Computed values

At the HSE06 at r2SCAN's lattice level, aluminum on a lattice site neighboring carbon on a lattice site in Si-I (charge -1, C3v symmetry, local vibrational mode: the highest of 2, 2-fold degenerate) shows a harmonic vibrational frequency (64-site supercell, single k-point) of 644 cm⁻¹.